Simulation summary

| Compound | Space group | Case | Functional | Remark | Result |
|---|---|---|---|---|---|
| fluorinated m-HfO2(-111) with 18.3 F/nm² | - | reaction Hf* + 4 F* + CH3CN(g) → Hf vacancy + HfF4(CH3CN)(g) at a top Hf atom (originally bonded to already come out onto the surface, 6.3 Å from its site, and has 6 F), in a rebuilt form of the surface, 1.31 nm² cell | rev-vdW-DF2//r2SCAN+rVV10 | not checked against measurements; the surface has many rebuilt forms, and lower ones may exist; the surface is metastable, as it has a lower form | net reaction energy per atom removed 1.50 eV |
| clean dimer-reconstructed Si(001)-2×1, four dimers per supercell | - | reaction PH3(g) → PH2* + H* (dissociative adsorption) at the two atoms of one dimer (bare Si and bare Si), 1.18 nm² cell | RPBE//r2SCAN+rVV10 | r2SCAN+rVV10 missed its lab check on barriers | activation energy with respect to the adsorbed reactant 0.66 eV; ETS relative to separated reactants -0.04 eV; reverse activation energy 1.71 eV |
| gas-phase reaction between MoO2I2 and SiH4 yielding the addition product MoH(O)(SiH3O)I2 | - | - | transition-state theory with Eckart tunneling on CCSD(T)//ωB97X-D3(BJ) | not checked against measurements; may be far slower at low pressure; its basis overbinds saddles with such heavy atoms, so the barrier is probably too low | log₁₀ of the rate coefficient in cm³ molecule⁻¹ s⁻¹ at 100 °C in the high-pressure limit -26.0; log₁₀ of the rate coefficient in cm³ molecule⁻¹ s⁻¹ at 200 °C in the high-pressure limit -23.4; log₁₀ of the rate coefficient in cm³ molecule⁻¹ s⁻¹ at 300 °C in the high-pressure limit -21.6; log₁₀ of the rate coefficient in cm³ molecule⁻¹ s⁻¹ at 400 °C in the high-pressure limit -20.3 |
| gas-phase dissociation Mo(NtBu)2⁻ → Mo(NtBu) + NtBu⁻ | - | - | ωB97M-V//ωB97X-D3(BJ) | not checked against measurements; far from the other functionals; a ground state's spin is unsure | fragmentation energy at 0 K 5.67 eV |
| clean RuAl(110) slab | - | Cl atom (bonded to Mo) of intact adsorbed MoOCl4, coverage 1.00 per nm² | r2SCAN on r2SCAN+rVV10 geometries | at best metastable, as a reacted form is lower | Bader atomic charge q(Cl) in the electronic ground state -0.51 e |
| F on O's site in amorphous InGaZnO4 of low density (4.75 g/cm³) | - | at an O site originally bonded to Ga at 1.83 Å, Ga at 1.85 Å, Zn at 1.90 Å | DFT-r2SCAN | a learned potential made the glass; not checked against measurements; one site in one model | V_O filling energy per ½F2 (charge 0 vacant, +1 occupied, εF at the CBM, negative if energy is released) -4.66 eV; V_O filling energy per ½F2 (charge +2 vacant, +1 occupied, εF at the CBM, negative if energy is released) -4.95 eV |
| Ti2N | #136 | Pt_N center, rich limits set by the pure elements or spontaneous vacancies, ignoring other compounds | RPBE on r2SCAN geometries | not checked against measurements | solution energy of Pt under Ti-rich conditions, relative to bulk Pt 2.29 eV; solution energy of Pt under N-rich conditions, relative to bulk Pt 5.84 eV |
| second transition state in the aqueous cleavage of the Si-Si bond of SiH(NH2)2-SiH3 (a cluster model of silicon-rich nitride) by HF2⁻ | - | 3 further explicit waters, etchant at 1 mol/L, associative path; at this point: Si-F forms | ωB97M-V/SMD//B3LYP-D4 | - | Si-Si Wiberg bond order (bond to the leaving group) 0.91; IAO charge on the central Si atom 1.17 e; leaving Si atom charge (IAO) 0.32 e; Si-F Wiberg bond order (forming bond) 0.16 |
| dissociation step cyclo[CH(SiH)CHCHCHCH]_ads → Cp_ads + SiH_ads on a tetragonal MoSi2(112) slab terminated by Si | - | - | optB88-vdW//rev-vdW-DF2 | the same calculation in rev-vdW-DF2 missed its lab check; the surface itself rearranges; the saddle has no imaginary mode on a rigid slab | activation energy from the adsorbed reactant 0.65 eV |
| pseudomorphic Au film on Zn(0001) | - | - | RPBE | the same calculation in r2SCAN+rVV10 missed its lab check on wetting; the program warned about an electronic state; a layer relaxed to another structure in this method | formation energy per atom of monolayer 3 relative to the unstrained bulk metal 0.19 eV |
| bare GaSb(110) surface | - | reaction P (adatom) + Sb (top layer) → P (top layer) + Sb (adatom) (an adatom's exchange into the top layer), 1.58 nm² cell | RPBE//r2SCAN+rVV10 | not checked against measurements | energy of reaction -0.22 eV |
| AlNiHf | #189 | r2SCAN structure | DFT-r2SCAN | - | specific Sharvin conductance, (0001) plane 0.595 ×10¹⁵ S/m²; specific Sharvin conductance, (10-10) plane 0.118 ×10¹⁵ S/m²; specific Sharvin conductance, (11-20) plane 0.117 ×10¹⁵ S/m²; specific Sharvin conductance, (10-11) plane 0.523 ×10¹⁵ S/m² |
| the gas-phase dissociation ScBr2(NH2)⁻ → ScBr2 + NH2⁻ | - | - | ωB97M-V//ωB97X-D3(BJ) | not checked against measurements | fragmentation energy at 0 K 4.89 eV |
| the gas-phase dissociative electron attachment e⁻ + IrHCl2 → IrCl2⁻ + H | - | - | r2SCAN-D4//ωB97X-D3(BJ) | not checked against measurements | 0 K thermochemical limit for the reaction -0.05 eV |
| H2O on θ = 0.25 ML O (hcp hollows, 2×2) on Ru(0001) | - | coverage 0.99 per nm², intact | vdW-DF2 | not checked against measurements | adsorption energy, negative when adsorption is favourable -0.66 eV |
| Sc,Ta-codoped polar orthorhombic Hf0.5Zr0.5O2 (Pca2₁) with 6.25% Sc and 6.25% Ta on the cation sites | - | stress-free, one quasi-random Hf14Zr14Sc2Ta2O64 cell | DFT-HSE06 | not checked against measurements | computed band-gap energy (counting any defect levels) 5.38 eV |